DFT results

When the (110) surface of inverse Heusler Mn2CoSi (F-43m) (7.9 Å film) is calculated with PBE (remark: doubtful), the surface energy is 2.44 J/m².

We ran PBEsol on the (100) surface plane of Co2Ge2Y (I4/mmm) (slab thickness = 7.8 Å) and found that its mean distance to the nearest neighbour is 2.407 Å, its distance between the film's outermost nuclei is 6.278 Å and its shortest distance between two atoms is 2.257 Å.